Within DFT (r2SCAN), In7Ba2Ge in P-4m2, tetragonal is found to have a ΔHf of -0.5 eV atom⁻¹.